Calculated properties

α-quartz O2Si, (0001) surface plane, film 5.5 angstroms in thickness
functional: SevenNet-l3i5 (machine-learned potential)
surface energy γ: 2.2 J m-2
observed: O2Si (quartz, P3121): mean surface energy = 0.78 J/m² (powder)

GeSiCSn [P3m1], (11-20) surface, 3.7 Å film
functional: PBEsol
surface energy γ: 0.9 J m-2

NbO4Y [Imm2, orthorhombic], (0 1 0) surface plane, film 6.6 angstroms in thickness
functional: PBE
surface energy γ: 0.7 J m-2

LiF [Fm-3m], (110) surface, 4.3 Å film
functional: r²SCAN
surface energy γ: 1.0 J m-2
observed: LiF (Fm-3m): surface energy = 0.34 J/m² (single crystal, solid-vapour)

CuO [P4_2/mmc, tetragonal], (1 0 1) surface plane, film 15.1 angstroms in thickness
functional: SevenNet-0 (machine-learned potential)
surface energy γ: 0.6 J m-2

cubic PdSe2, (1 0 0) surface plane, film 6.2 angstroms in thickness
functional: r²SCAN
remark: doubtful: it includes the strain energy of another functional's geometry
surface energy γ: 0.3 J m-2

CuS2Zn [P3m1, trigonal], (11-20) surface plane, film 5.5 angstroms in thickness
functional: PBE
surface energy γ: 0.5 J m-2

Al3As2P [P3m1, trigonal], (11-20) surface plane, film 10.0 angstroms in thickness
functional: r²SCAN
surface energy γ: 0.9 J m-2

C54 Si2Ti, (0 1 0) surface plane, film 6.2 angstroms in thickness
functional: PBE
surface energy γ: 1.8 J m-2

ZrB12 [Fm-3m], (001) surface, 3.7 Å film
functional: PBEsol
surface energy γ: 3.9 J m-2

HfPdSi [Pnma, orthorhombic], (0 1 0) surface plane, film 9.7 angstroms in thickness
functional: PBEsol
remark: doubtful: it includes the strain energy of another functional's geometry
surface energy γ: 2.5 J m-2

AlB4Mg [Immm, orthorhombic], (1 0 0) surface plane, film 4.6 angstroms in thickness
functional: PBEsol
surface energy γ: 2.8 J m-2

AlGa3N4 [Cm], (010) surface, 7.9 Å film
functional: LDA
remark: doubtful: it includes the strain energy of another functional's geometry
surface energy γ: 2.3 J m-2

N2TiZr [Pmmn, orthorhombic], (1 0 0) surface plane, film 4.6 angstroms in thickness
functional: PET-OMat-S (machine-learned potential)
surface energy γ: 2.1 J m-2

In2AlP2As [P3m1], (11-20) surface, 6.2 Å film
functional: PBE
surface energy γ: 0.6 J m-2

TiW4 [C2/m, monoclinic], (1 0 0) surface plane, film 6.5 angstroms in thickness
functional: AM05
remark: doubtful: it includes the strain energy of another functional's geometry
surface energy γ: 3.9 J m-2